DFT results

(2×1)-reconstructed Si(100) with each dimer atom capped by a single H compared with amorphous SiO<sub>2</sub> bearing 4.1 OH/nm², initial uptake of Mo(CO)6 with no inhibitor, P<sub>prec</sub> = 10 Pa by transition-state theory on HSE06-D3(BJ)//r2SCAN+rVV10 (no better than guessing on published processes) (remark: r2SCAN+rVV10 missed its lab check on sticking probabilities; first steps on ideal surfaces, not a film's selectivity; one patch of a glass that a learned potential made; the slab has a lower form; this approach missed its lab check on selectivity) => log10(uptake rate on H-terminated Si / uptake rate on SiO<sub>2</sub>) at 150 °C -5.7, log10(uptake rate on H-terminated Si / uptake rate on SiO<sub>2</sub>) at 250 °C -4.4, log10(uptake rate on H-terminated Si / uptake rate on SiO<sub>2</sub>) at 350 °C -3.5